Computed values

Within r²SCAN, a 2D form of TiPt2S2Se4 is found to have a lattice constant a of 3.606 Å, a lattice constant b of 18.26 Å, a mean distance to the nearest neighbour of 2.441 Å, a height between the outermost atoms of 3.137 Å, a shortest distance from Se to its first shell of neighbours of 2.471 Å and a longest distance from Se to its first shell of neighbours of 2.656 Å. Within r²SCAN, Ag2LiScCl6 (space group Fm-3m) (at 1.5 GPa) is found to have a lattice constant a of 9.595 Å, a density of 3.612 g/cm³, a mean distance to the nearest neighbour of 2.581 Å, a shortest distance from Sc to its first shell of neighbours of 2.427 Å, a longest distance from Sc to its first shell of neighbours of 2.427 Å and a change in volume of -3.788 %. Within GGA-PBE, MgCdZnO3 (space group Imm2) is found to have a lattice constant a of 3.373 Å, a lattice constant b of 3.384 Å, a lattice constant c of 14.43 Å, a density of 5.045 g/cm³ and a mean distance to the nearest neighbour of 2.040 Å. ordered Ba0.5Ca0.5ZrO3 (space group P4/mmm) (external pressure of 2 GPa) was studied in GGA-PBE, where its lattice constant a equals 4.158 Å, its lattice constant c equals 8.312 Å, its density equals 5.267 g/cm³, its mean distance to the nearest neighbour equals 2.235 Å, its shortest distance from O to its first shell of neighbours equals 2.030 Å and its longest distance from O to its first shell of neighbours equals 2.125 Å. Within PBE+U, Dy2CrSbO7 (space group Imma) is found to have a lattice constant a of 7.250 Å, a lattice constant b of 7.333 Å and a lattice constant c of 10.26 Å. Within GGA-PBEsol, La2TiFeO6 (space group R-3) (-2% biaxial strain in the (0001) plane) is found to have a lattice constant a of 5.487 Å, a lattice constant c of 13.54 Å, a density of 6.738 g/cm³, a mean distance to the nearest neighbour of 2.036 Å, a shortest distance from Ti to its first shell of neighbours of 1.944 Å and a longest distance from Ti to its first shell of neighbours of 1.944 Å. ordered Sn0.5Si0.5O2 (space group Cmmm) (external pressure of 6 GPa) was studied in r²SCAN, where its lattice constant a equals 6.210 Å, its lattice constant b equals 6.369 Å, its lattice constant c equals 2.933 Å, its density equals 6.035 g/cm³, its mean distance to the nearest neighbour equals 1.821 Å and its mean distance from the Sn site to its 6 nearest neighbours equals 2.021 Å. Within GGA-PBEsol, GeSb2Se4 (space group R-3m) ((0001) biaxial strain, ε = +1.5%) is found to have a lattice constant a of 3.913 Å, a lattice constant c of 37.36 Å, a density of 6.354 g/cm³, a mean distance to the nearest neighbour of 2.762 Å, a shortest distance from Sb to its first shell of neighbours of 2.806 Å and a longest distance from Sb to its first shell of neighbours of 2.806 Å. Within GGA-PBE, Mg3CdZn2O6 (space group P3m1) is found to have a lattice constant a of 3.343 Å, a lattice constant c of 16.12 Å, a density of 4.386 g/cm³, a mean distance to the nearest neighbour of 2.010 Å, a shortest distance from Cd to its first shell of neighbours of 2.167 Å and a longest distance from Cd to its first shell of neighbours of 2.259 Å. When MgTe (wurtzite, P63mc) is measured, the density is 3.85 g/cm³. MgTe (space group Fm-3m) (started as rocksalt) was studied in PBE+D3(BJ), where its lattice constant a equals 5.878 Å, its density equals 4.969 g/cm³, its mean distance to the nearest neighbour equals 2.939 Å and its shortest distance from Mg to another atom equals 2.939 Å. Within rev-vdW-DF2, ordered PtS0.5Se0.5Te (space group P3m1) is found to have a lattice constant a of 3.899 Å, a lattice constant c of 9.916 Å, a density of 9.622 g/cm³ and a mean distance to the nearest neighbour of 2.592 Å. SnZnS2 (space group Pm) (+2% uniaxial strain along [100]) was studied in rVV10, where its lattice constant a equals 4.528 Å, its lattice constant b equals 3.921 Å, its lattice constant c equals 6.116 Å, its density equals 3.918 g/cm³, its mean distance to the nearest neighbour equals 2.393 Å and its shortest distance from Sn to its first shell of neighbours equals 2.673 Å.